Calculations on P-4m2 InGaSb2(112) [zincblende (110)] on F-43m CdSe(110), fit 2 with r2SCAN+rVV10 with HSE06 band edges (remark: not checked against measurements) yield an Ev(InGaSb2) - Ev(CdSe) of 1.49 eV and an Ec(InGaSb2) - Ec(CdSe) of 0.21 eV.